First-principles data

## OH-terminated α-cristobalite SiO₂(101), 4.9 single SiOH/nm², reaction O-Mn(EtCp)* + NH3 → O-Mn(NH2)* + EtCpH (co-reactant's ligand exchange; following O-H* + Mn(EtCp)2 → O-Mn(EtCp)* + EtCpH; the grafted Mn is bonded to one O and one OH of the surface), 1.63 nm² surface cell
rev-vdW-DF2//r2SCAN+rVV10 results
remark: r2SCAN+rVV10 missed its lab check on barriers; a lower path may exist; other bonds change too
ΔE‡_rev (adsorbed products): 1.47 eV

## near-interface trivalent silicon (two Si back bonds, one O back bond), Al₂O₃ on Si(001), 0.6 Å into the Si from interface 1, the upper (001) face of Si against Al2O3, total charge 0, reaction: among the atoms of Si-H + HCl, a step that breaks Si-H and O-H and forms Si-Cl, Al-O and H-H
r2SCAN results
remark: one path at one site in one model; a more direct path may be much lower; the products have a lower arrangement; not checked against measurements
reverse activation energy: 0.64 eV

## otherwise H-covered Ge(001)-2×1, reaction SiH2Cl2(g) → SiH2Cl* + Cl* (dissociative adsorption; SiH2Cl goes to the Ge atom and Cl to the B atom) at the two atoms of one dimer (bare Ge and bare B), 2.56 nm² cell
RPBE//r2SCAN+rVV10 results
remark: r2SCAN+rVV10 missed its lab check on barriers; its electronic state is in doubt
reverse activation energy: 1.31 eV

## an O vacancy near the interface of Al2O3 on In-terminated InP(001), 0.1 Å into the amorphous Al2O3 from interface 1, the upper cation-terminated (001) face of InP against Al2O3, total charge +2, reaction: H in the O vacancy + H on a nearby anion → the vacancy + H2
r2SCAN results
remark: one path at one site in one model; not checked against measurements
reverse activation energy: 0.85 eV

## LiF(100), ligand transfer F* + SiCl4 → Cl* + SiFCl3, which hands Cl to a top Li atom (originally bonded to 5 F), 1.18 nm² cell
ωB97M-V//r2SCAN+rVV10 results
remark: r2SCAN+rVV10 missed its lab check on barriers; a higher saddle may lie on the way; a lower path may exist; the saddle covers only a later part of the step; the saddle covers only part of the step
barrier for the reverse step, starting from the adsorbed products: 1.23 eV

## GaN(101̄0) surface with one terminal Ga-F bond per top-layer Ga and one terminal N-H bond per top-layer N, etch step *GaF + *N + HF(g) + HF(g) → *GaF-F + *N-H + HF(g) (HF splitting its H-F bond over GaF and N, with a second HF as the proton's relay), 0.99 nm² surface cell
rev-vdW-DF2//r2SCAN+rVV10 results
remark: not checked against measurements; a higher saddle may lie on the way; a lower path may exist; the molecule first splits at other atoms; the saddle covers only a later part of the step; the saddle covers only part of the step
backward barrier from a reaction intermediate: 0.99 eV

## fluorinated wurtzite ZnO(10-10), with 11.9 F per nm², ligand transfer F* + B(OCH3)3 → OCH3* + BF(OCH3)2, which hands OCH3 to a top Zn atom (originally bonded to 4 F and 1 O), 1.34 nm² cell
ωB97M-V//r2SCAN+rVV10 results
remark: r2SCAN+rVV10 missed its lab check on barriers; a higher saddle may lie on the way; a lower path may exist; the saddle covers only part of the step; the surface is metastable, as it has a lower form
barrier for the reverse step, starting from the adsorbed products: 0.01 eV

## a regular O atom near the interface of amorphous SiO2 on β-Ga2O3(-201), 1.4 Å into the amorphous SiO2 from interface 1, total charge +1, reaction: among the atoms of O-H, a step that breaks Ga-O and O-H and forms O-H
r2SCAN results
remark: one path at one site in one model; a more direct path may be much lower; the products have a lower arrangement; not checked against measurements
reverse activation energy: 0.11 eV

## clean InN(0001) 2x2, In adatom model, reaction B(C2H5)3(g) → B(C2H5)2* + C2H5* (dissociative adsorption; B(C2H5)2 goes to the In adatom and C2H5 to the In rest atom) at an adatom and the nearest rest atom (bare In and bare In), 1.30 nm² surface cell
RPBE//r2SCAN+rVV10 results
remark: r2SCAN+rVV10 missed its lab check on barriers; the path was followed in a higher electronic state
reverse activation energy: 0.59 eV

## germanium dangling bond with two Si back-bonds and one Ge back-bond near the SiO₂/Si₀.₅Ge₀.₅(001) interface, Si₀.₅Ge₀.₅ relaxed, 0.5 Å into the Si0.5Ge0.5 from interface 2, total charge 0, reaction: Ge• + NH3 → Ge-NH2 + H
r2SCAN results
remark: one path at one site in one model; the bonds that change differ from those named; the released atom ends up bonded, not free; not checked against measurements
reverse activation energy: 0.40 eV

## Si(111) with one H on each top Si atom, etch step (*Si)3SiBr + Br(g) → (*Si)2SiBr2 + *Si• (Br• breaking the Si-Si back bond), 1.15 nm² surface cell
HSE06-D3(BJ)//r2SCAN+rVV10 results
remark: this method missed its lab check on barriers; a barrierless path may exist; its electronic state is in doubt; semilocal DFT tends to lower or remove radicals' barriers; the etchant has already bound at the start; the saddle covers only part of the step; the saddle may be that of another motion
reverse activation energy: 0.27 eV

## O-vacancy defect near the Hf₀.₅Zr₀.₅O₂(100) (orthorhombic)/SiO₂ (amorphous) interface, 3.0 Å into the orthorhombic Hf0.5Zr0.5O2 from interface 1, total charge +2, reaction: H in the O vacancy + H on a nearby anion → the vacancy + H2
r2SCAN results
remark: one path at one site in one model; not checked against measurements
reverse activation energy: 0.36 eV

## a Ge dangling bond (backed by two Ge and one O) near the interface of Al2O3 on Ge(001), 0.3 Å into the Ge from interface 2, the lower (001) face of Ge against Al2O3, total charge 0, reaction: Ge-H → H in one of that atom's back bonds
r2SCAN results
remark: one path at one site in one model; the products have a lower arrangement; not checked against measurements
reverse activation energy: 0.28 eV
EFS − EIS: 0.69 eV

## germanium dangling bond back-bonded to three germanium atoms near the interface of GeO₂ with Ge(001), 1.5 Å into the Ge from interface 2, total charge 0, reaction: Ge• + H2O → Ge-OH + H
r2SCAN+rVV10 results
remark: one path at one site in one model; the end is hardly a minimum; the climb out of an intermediate well exceeds this barrier; more than one step, with one saddle converged; not checked against measurements
reverse activation energy: 0.02 eV

## H-terminated Ge(111) (one H per surface Ge atom), etch step (*Ge)GeF3 + HF(g) + NH3(g) → *GeH + GeF4(g) + NH3(g) (HF breaking the last Ge-Ge back bond, with NH3 as the proton's relay; once the site has reacted with 2 HF), 1.25 nm² surface cell
r2SCAN+rVV10 results
remark: this method missed its lab check on barriers; a higher saddle may lie on the way; a lower path may exist; may include the relief of strain in an etched pit; the saddle covers only a later part of the step; the saddle covers only part of the step
ΔE‡_rev (adsorbed products → TS): 0.64 eV

## a-Si₃N₄ surface at coverages of 4.3 nm⁻² for NH₂ and 4.3 nm⁻² for NH, etch step (*N)3Si(NH2) + HCl(g) → (*N)3SiCl + NH3(g) (HCl replacing NH2), reacting Si initially has N nearest neighbors at 1.73, 1.73, 1.79 and 1.79 Å and loses its bond to the one at 1.73 Å, 1.16 nm² cell
HSE06-D3(BJ)//r2SCAN+rVV10 results
remark: r2SCAN+rVV10 missed its lab check on barriers; a higher saddle may lie on the way; its edge-sharing tetrahedra may be unusually reactive; one patch of a glass that a learned potential made; one site of one small amorphous model; the saddle covers only a later part of the step; the saddle covers only part of the step; the surface is metastable, as it has a lower form
ΔE‡_rev (adsorbed products → TS): 0.88 eV